First-principles data

Calculations on the 180° (010) wall between ferroelectric domains of Pca21 orthorhombic ZrO2 (reversed tetragonal pattern, in-register polar layers, locally Pbca, under -3% biaxial strain across the polar axis) with r²SCAN (remark: not checked against measurements; a lower form on the path isn't counted) yield a domain wall energy density of -72.3 mJ/m² and a barrier for the whole wall to move one step with oxygen crossing the cation plane of 141.0 mJ/m².
With scalar-relativistic ωB97M-V, we obtain for a pair of neutral Y and Bi atoms in vacuum (lowest state found, E(AB) − E(A) − E(B)) (remark: not checked against measurements; lacks spin-orbit coupling, which matters here) a two-body interaction energy at 1.8 Å separation of 13.68 eV, a two-body interaction energy at 2 Å separation of 5.290 eV, a two-body interaction energy at 2.2 Å separation of 0.999 eV, a two-body interaction energy at 2.4 Å separation of -0.925 eV and a two-body interaction energy at 2.6 Å separation of -1.523 eV.
With HSE06 on r2SCAN geometries, we obtain for a Ga atom (neighbours O at 1.83, 1.86 and 1.96 Å; H at 2.20 Å; nearest metal Ga at 3.01 Å; 1.87 Å from the defect) with the most spin in its sphere at an O vacancy holding two H (charge +1; as H2; the missing O was bonded to 3 Ga; nearest metals Ga at 1.9 Å, Ga at 2.4 Å, Ga at 2.8 Å, Ga at 3.0 Å and Ga at 3.2 Å) in amorphous In-Ga-Zn-O (In:Ga:Zn = 1:4:1) (remark: not checked against measurements; a learned potential made the glass; this method's Ga and In couplings were 30 to 70% too small in two measured radicals; the isotropic part lacks core polarization; this form is never the stable one in HSE06) an isotropic hyperfine parameter for ⁶⁹Ga of 3538 MHz, a ⁶⁹Ga hyperfine tensor eigenvalue closest to zero of 3453 MHz, a ⁶⁹Ga HFC tensor principal value of intermediate magnitude of 3454 MHz and a largest-magnitude principal component of the gallium-69 hyperfine interaction of 3706 MHz.
With HSE, we obtain for a C interstitial in corundum (Al2O3) (total magnetic moment 0 μB for q = 0 and 1 μB for q = -1) an acceptor level (0/-) above Ev of 4.88 eV and an acceptor level (0/-) below Ec of 3.23 eV.
Calculations on a Ru-on-In substitution in InAl7N8 (Cm) (atomically ordered alloy) with r2SCAN with HSE06 band edges (remark: less sure for a partly filled d or f shell; an unsure finite-size correction; the host's gap may be too narrow) yield a triple donor level (3+/2+) above Ev of 0.32 eV and a triple donor level (3+/2+) below Ec of 4.21 eV.
Calculations on an unsupported 8-cation-layer (101) slab cleaved from ferroelectric o-HfO2 (Pca21) (polar axis: c, adsorbed HCl: 1 per face, cell area: 36 Å²) with r2SCAN+rVV10 (remark: not checked against measurements; includes the effect of the field from its faces' net charge; it may have no barrier to the lower form; only metastable) yield an excess stress per surface in the direction of the 5.01 Å cell edge (positive values tensile) of -2.77 N/m, a surface excess stress per side of the slab, at right angles to the 5.01 Å cell axis (negative if compressive) of 1.15 N/m and an excess shear stress abs(σ12) per slab surface (axis 1 along the 5.01 Å lattice vector) of 0.59 N/m.
With ωB97M-V/SMD//B3LYP-D4 with 12 explicit outer waters, we obtain for [Pb(NH3)5]²⁺(aq) (roughly square pyramidal, singlet) a total IAO charge on the outer water molecules of 0.15 e.
Calculations on monoclinic (P21/c) ZrO2 with Lu on 12.5% of the cation sites and Nb on 12.5% of the cation sites (stress-free, one quasi-random Zr24Lu4Nb4O64 cell) with r2SCAN+rVV10 yield a monoclinic angle β of 99.0 degrees and a cell volume normalised by the number of cation sites of 34.92 Å^3.
Calculations on electron-impact polar dissociation of AuBr gas to Br⁻ + Au⁺ with CCSD(T)//ωB97X-D3(BJ) (remark: not checked against measurements) yield a thermodynamic energy threshold E_thr at 0 K of 8.47 eV.
Calculations on the reaction Mo(C6H6)(CO)3(g) + 3/2 H2O2(g) → Mo(s) + C6H6(g) + 3 CO2(g) + 3/2 H2(g) with RPBE//rev-vdW-DF2 (remark: this method missed its lab check, putting depositions too far uphill) yield an electronic contribution to the reaction energy of -5.45 eV, a free energy of reaction, ΔGr, at 200 °C and a partial pressure of 1 bar for each gas of -7.37 eV, a free energy of reaction, ΔGr, at 300 °C and a partial pressure of 1 bar for each gas of -7.70 eV and a free energy of reaction, ΔGr, at 400 °C and a partial pressure of 1 bar for each gas of -8.04 eV.
Calculations on the aqueous reaction in which HO2⁻ oxidizes the silicon–silicon bond of Si(OH)2-Si on an edge of the hydrogen-capped ten-silicon cage representing the silicon (100) face (3 extra explicit H2O, [etchant] = 1 M, multistep oxidation pathway) with LC-ωPBE-D3(BJ)/SMD//B3LYP-D4 (remark: this method missed its lab check) yield an effective activation Gibbs energy at 25 °C (maximum rise above the lowest preceding minimum, reactants included) of 48.9 kJ mol⁻¹ and a log10 k (Eyring, per bond, k in s⁻¹, 25 °C, 1 M etchant) of 4.2.
With LAK + Landauer transport, we obtain for the Σ55 (9-52)[11-2] symmetric tilt grain boundary in fcc Cu (remark: the same calculation in r2SCAN missed its lab check) a RA of 0.113 fΩ m², a mean reflection coefficient for electrons of 11.5 % and a Landauer conductance per unit area of 1.016 ×10¹⁵ S/m².
With r2SCAN+rVV10, we obtain for the reaction O-H* + Ru(EtCp)2 → O-Ru(EtCp)* + EtCpH (Ru(EtCp)2 = bis(ethylcyclopentadienyl)ruthenium) on model SiOCH: methylated a-SiO2, 2.8 Si-CH3 nm⁻², 1.4 OH nm⁻² (1.45 nm² supercell) (remark: not checked against measurements; one patch of a glass that a learned potential made; the slab may have a lower form) an energy change of reaction from isolated reactants to adsorbed products of 0.25 eV, a ΔE, separated reactants → separated products of 1.98 eV and an energy required to desorb the gaseous product of 1.73 eV.
Calculations on Mo(C6H6)2/Cu2O(111), clean surface (coverage 0.81 per nm², reacted: split into MoC6H6O (with O from the surface, on O) and C6H6 (on Cu), 6 Mo-C bonds opened) with rev-vdW-DF2//r2SCAN+rVV10 (remark: not checked against measurements; other products may be lower) yield an adsorption energy of the reacted state relative to the gas-phase molecule (negative if exothermic) of -2.57 eV.
Calculations on an In atom (bonded to 6 O; 3.42 Å from the defect) at an O vacancy (charge +2; the missing O was bonded to 3 In and 1 Zn; nearest metals Zn at 1.9 Å, In at 2.3 Å, In at 2.4 Å, In at 2.6 Å and In at 3.4 Å) in amorphous In-Ga-Zn-O (In:Ga:Zn = 3:1:2) with HSE06 on r2SCAN geometries (remark: such values missed their lab check, which had only other elements; a learned potential made the glass; includes a lasting rearrangement of the glass) yield a nuclear quadrupole interaction constant C_Q(¹¹⁵In) of 250 MHz.
With ωB97M-V//ωB97X-D3(BJ), we obtain for the SiH(SH) + H⁺ + 2e⁻ channel in the electron ionization of gas-phase SiH2(SH) (remark: not checked against measurements) a thermodynamic energy threshold E_thr at 0 K of 15.61 eV.